Calculated properties

Q: What does r2SCAN meta-GGA give for H bound to the Co vacancy in CoSi (cobalt monosilicide) [P213] (H adjacent to 2 Co and 1 Si, including the cost of creating the Co vacancy, relative to gas-phase H2 and pure cobalt) (remark: not checked against measurements)?
A: The solution energy without ZPE correction is 1.90 eV and the ZPE-corrected solution energy is 1.95 eV.

Task: estimate the r2SCAN ΔSCF result for a Hf atom (bonded to 6 O at 2.01 to 2.23 Å; 2.1 Å from the defect's centre; 3.1 Å into the orthorhombic Hf0.5Zr0.5O2 from the electrode's outer plane that the polarization points away from) at an O vacancy (1.4 Å outside the electrode's outer plane that the polarization points away from) in a stack of W(001)/orthorhombic Hf0.5Zr0.5O2/W(001) stack with 6.0 extra O atoms per nm² (remark: atoms' shifts narrowly missed their lab check; one small model of the interface; the stack has a lower, rebuilt form; atoms move off their sites; the defect has rebonded away from its first site; the shift's zero is unsure by a few tenths of an eV; the frozen core made Hf's shifts 21% too large in test molecules).
Answer: ΔBE Hf 4f vs. the mean reference line at 3 to 5.5 Å from the metal in pristine o-Hf0.5Zr0.5O2 -0.32 eV

Task: estimate the r2SCAN meta-GGA result for the Hf_Si–C_Si pair in low quartz (silica) (ground-state configuration in each charge state) (remark: not checked against measurements).
Answer: defect relaxation volume for q = 0 -2.3 Å^3, biaxial strain coefficient of the formation energy, (001) plane, tensile strain positive, charge state q = 0 4 meV/%, dE_f/dε for uniaxial stress ∥ [100] (ε > 0 in tension, q = 0, min. over orientations) -48 meV/% and strain derivative of the defect formation energy for uniaxial stress along [100] (tensile strain positive), charge state 0, maximum over defect orientations 76 meV/%

Task: estimate the DD-r2SCAN result for the O_i–C_i pair in 4H-silicon carbide [P63mc] (spin magnetic moments of 1 and 0 μB in charge states -1 and -2, respectively) (remark: such values missed their lab check).
Answer: E_opt (vertical), electron photoionization to the conduction band from charge -2 1.25 eV and photon energy of vertical emission on hole capture at charge -2, if radiative 2.25 eV

Task: estimate the HSE06 ΔSCF on r2SCAN geometries result for the N_i–Ta_Hf pair in monoclinic hafnium oxide (charge 0, on the O site with 3 Hf at 2.04 to 2.14 Å, atom: Ta with 7 O at 1.99 to 2.30 Å and 1 N at 2.04 Å, part of the defect) (remark: such values missed their lab check, which had only other elements; the frozen core may make Ta's shifts 10 to 20% too large).
Answer: Ta 4f core-level shift with respect to Ta_Hf in the +1 charge state -0.81 eV

Q: What does r2SCAN+rVV10 give for antipolar orthorhombic (Pbca) ZrO2 doped with 12.5 cat.% Ce (in-plane lattice fixed to the polar phase's (111) plane at +2% biaxial strain, most stable orientation of this phase, one Zr28Ce4O64 special quasirandom structure)?
A: The ECN(Ce) is 6.8, the d_mean(Ce), bond length is 2.286 Å, the ECN(Zr) is 6.8, the d_mean(Zr), bond length is 2.169 Å, the ECN(O) is 3.4 and the d_mean(O), bond length is 2.178 Å.

Q: What does TASK on r2SCAN geometries give for BN in the cubic F-43m structure with 1.56% of the B atoms replaced by Cd (1.3×10²¹ cm⁻³) (neutral dopants on a regular lattice, r2SCAN cell of the dopant-free crystal, SOC off) (remark: not checked against measurements)?
A: The doping-induced conduction band edge shift (aligned at the host cores) is 0.089 eV, the Bloch character retained by the conduction band edge is 96 %, the atom-projected weight of Cd at the conduction band edge EC is 3.1 % and the Ec(minority spin) − Ec(majority spin) is 0.003 eV.

Q: What does harmonic transition-state theory on optB88-vdW//rev-vdW-DF2 give for the reaction Ru(C6H6)(chd)* + O* → Ru(chd)* + cyclo[CH(O)CHCHCHCHCH]* on Ru(10-11) (chd: 1,3-cyclohexadiene) (remark: the same calculation in rev-vdW-DF2 missed its lab check on barriers; an adsorbate's ring lies on the surface, and has nearly left its metal; only an estimate, as no saddle converged)?
A: The log10 kb (s⁻¹ per site, unit coverages) at 300 °C is -13.7.

Q: What does r2SCAN+rVV10//rev-vdW-DF2 give for the surface reaction CH3CH_ads → CH3C_ads + H_ads on RuAl(110), Al/Ru termination (remark: the same calculation in rev-vdW-DF2 missed its lab check; the saddle is mainly another motion than the bond's breaking; the slab's lower magnetic state isn't used)?
A: The activation energy from the adsorbed reactant is 0.21 eV.

Task: estimate the r2SCAN+rVV10 on rev-vdW-DF2 geometries result for an ordered monolayer of the phosphonic acid C8H19O3P (R-PO(OH)2 → RPO3H* + ½ H2, R = octyl) on clean copper (110) surface (packing density 4.46 molecules/nm², 2 per supercell) (remark: not checked against measurements; a thicker slab binds a little more weakly).
Answer: energy of reaction per attached molecule starting from the unfunctionalised substrate and the gas (negative if downhill) -2.98 eV

Q: What does optB86b-vdW on r2SCAN geometries give for Co interstitial migration in TaN (tantalum nitride) [P-62m] (remark: not checked against measurements; may not be converged with the cell's size)?
A: The highest saddle-point energy along the Co diffusion path relative to bulk Co is 6.99 eV.

Task: estimate the RPBE-D3//r2SCAN+rVV10 result for CO2 on the clean rutile SnO2(110) surface (molecular adsorption, coverage 0.78 nm⁻²) (remark: depends on the slab's thickness).
Answer: Ead (negative values indicate attraction to the surface) -0.22 eV

Task: estimate the rev-vdW-DF2//r2SCAN+rVV10 result for the reaction Ge-H* + ZrCp(NMe2)3 → Ge-NMe2* + ZrH(C5H5)(NMe2)2 (ligand's swap with surface hydrogen) on Ge(100)-(2×1), with one H on each dimer atom (1.28 nm² cell) (remark: not checked against measurements; a lower path may exist).
Answer: transition-state energy relative to the adsorbed state 0.94 eV, apparent barrier referenced to separated reactants 0.34 eV, reverse reaction barrier relative to the adsorbed product state 0.07 eV and max(Ej − Ei) over all states i and later states j of the reaction path, including the desorbed state 1.32 eV

Q: What does r2SCAN with semicore states give for the 99 O atoms in In-Ga-Zn oxide (amorphous, 1:2:1 metal atomic ratio) (sample 8, generated by quenching, no defect introduced) (remark: such values missed their lab check; a learned potential made the glass)?
A: The mean absolute ¹⁷O quadrupolar coupling constant C_Q over all sites is 3.94 MHz, the mean absolute ¹⁷O C_Q of the 55 OM3 sites (M = metal) is 5.08 MHz and the mean absolute ¹⁷O C_Q of the 43 OM4 sites (M = metal) is 2.48 MHz.

Task: estimate the PBEsol on HSE06 geometries result for Al on Zr's site next to Ta on Hf's site in HfZrO4 [Pc] (polar orthorhombic phase, Hf and Zr in alternate (001) planes, charge -1, spin 1/2, about C1 symmetry, nucleus: Hf with 7 O at 2.04 to 2.25 Å, 3.49 Å from the atom with the most spin).
Answer: atomic spin population (Voronoi partitioning) 0.004 electrons

Task: estimate the r2SCAN-D4/SMD//B3LYP-D4 result for the aqueous oxidation of the Ge-Si bond of GeH(OH)2-SiH3 (a cluster model of SiGe) by H2O2 with NH3 (3 further explicit waters, etchant at 1 mol/L, its parts already together, multistep oxidation) (remark: this method missed its lab check; the change with temperature is unreliable; ωB97M-V's barriers for Ge and SiGe are far above those from measured etch rates).
Answer: log10 k (Eyring, per bond, k in s⁻¹, 80 °C, 1 M preassociated etchant) 5.4